{"compound": "carborundum", "space_group": "P6_3mc", "system": "C-site N impurity at the basal 90° Shockley partial dislocation with Si core, 4H polytype, Burgers vector 1/3⟨1-100⟩, line along ⟨11-20⟩, glide plane (0001), core structure: glide set, with the single-period reconstruction, one defect per 12.3 Å of line", "method": "DFT-r2SCAN", "distance between N and its closest neighboring atom at the core, charge +1 [Å]": 1.85, "Löwdin Q(N), core site, charge state +1 [e]": -0.87, "separation between the most favourable binding site and the centre of the dislocation core in charge state +1 [Å]": 2.9, "ΔV/V (Voronoi) of its most favorable site in the clean core (q = +1) [%]": -4.1}